First-principles data

Task: estimate the optB88-vdW on rev-vdW-DF2 geometries result for an ordered monolayer of the thiol C11H22S (R-SH → RS* + ½ H2, R = undec-10-enyl) on bare Rh(111) (4.6 molecules per nm², 2 per cell) (remark: not checked against measurements; noisy by about 0.05 eV).
Answer: substrate work function before coating 5.47 eV

Q: What does PBEsol on rescaled r2SCAN geometries give for a free-standing 0.58 nm diameter [2-1-10] nanowire of Pt2Al3 in P-3m1 (7 atoms per repeat, as Al4Pt3) (remark: functionals differ widely on its moments)?
A: The density of states at the Fermi level is 0.829 states/(eV atom).

Q: What does r²SCAN give for N diffusion along the coincidence interface of Cu(111) with N-terminated WC-type TaN(0001) (4:3 coincidence cell, rotation angle 30°, TaN strained by -0.6% and -0.6%) (remark: this method missed its lab check; an idealized interface)?
A: The substitutional N energy relative to the most stable N site there is 0.15 eV and the energy of interstitial N above the most favourable N configuration there is 0.00 eV.

Q: What does a collision-limit estimate on PBE0-D3(BJ) give for the gas-phase reaction ZrF(OMe)3 → ZrF(OMe)2 + OMe (remark: not checked against measurements)?
A: The log10 of the upper limit to the high-pressure-limit rate constant (s⁻¹) at 200 °C is -30.7, the log10 of the upper limit to the high-pressure-limit rate constant (s⁻¹) at 300 °C is -21.9 and the log10 of the upper limit to the high-pressure-limit rate constant (s⁻¹) at 400 °C is -15.7.